DFT results

Formula	System	Functional	Remark	Result
bare a-InGaZnO4	surface Zn atom (bonded to 3 O, and to N of the adsorbate; 1.2 Å below the adsorbate-free surface's top heavy atom) beside reacted Ti(NMe2)4 (split into C6H18N3Ti (on O and Zn) and C2H6N (on Ga)), adsorbed at an areal density of 0.86/nm²	r2SCAN+rVV10	one small patch, and a learned potential made the glass; other products may be lower	shortest Zn–O bond 1.88 Å; longest Zn–O bond length 2.14 Å; d(Zn–N_ads) 2.10 Å
hydroxylated wurtzite ZnO(0001), with 5.6 bridging OH per nm²	surface Zn atom (bonded to 3 O, and to O of the adsorbate; 1.2 Å below the adsorbate-free surface's top heavy atom) beside the adsorbed product of the step O-ZnEt* + H2O → O-Zn(OH)* + C2H6 (earlier: ZnEt2 binds at O-H and loses Et as C2H6), coverage 0.92 per nm²	r2SCAN+rVV10	the slab has an unscreened polarization field; the product may have lower forms	shortest Zn–O bond 1.98 Å; longest Zn–O bond length 2.02 Å; d(Zn–O_ads) 2.04 Å